According to PBEsol, Ca2Hg2AsSb [P4mm, No. 99] has a volume of 28.5 Å³/atom. According to PBEsol, ScInO3 [R3m, No. 160] has a volume of 12.8 Å³/atom.